Computed values

rock-salt MgO, complex formed by a N atom occupying an O lattice site and a N atom occupying an O lattice site, charge +2, spin 1, about D2h symmetry, nucleus: Mg with 4 O at 1.91 to 2.17 Å and 2 N at 2.01 to 2.03 Å, 2.01 Å from the atom with the most spin, mean of 2 alike
functional: HSE06
²⁵Mg nuclear quadrupole coupling constant: 10.6 MHz
η: 0.24
N↑ − N↓ in the atom's Voronoi cell: 0.034 electrons
s-orbital spin population in the atom's PAW sphere: -0.003 electrons
p-orbital spin population in the atom's PAW sphere: 0.003 electrons
d-projected spin magnetization within the atom's PAW sphere: 0.009 electrons